Calculated properties

[TPSSh] tetragonal SnZn4Se5 (space group I-4m2, no. 119): theoretical band gap Eg = 1.4 eV